crystal  space group  system  functional  result  observed
CaWO4  I41/a  -  DFT-PBEsol  median photon energy of the optical transitions 8.039 eV  -
hexagonal Fe3Ge  -  spins up-up-down-down  DFT-PBEsol  net magnetic moment μ 0.00 μB per atom  Fe3Ge (Ni3Sn type (D019), P63/mmc): saturation moment per atom 1.65 μB (extrapolated to 0 K)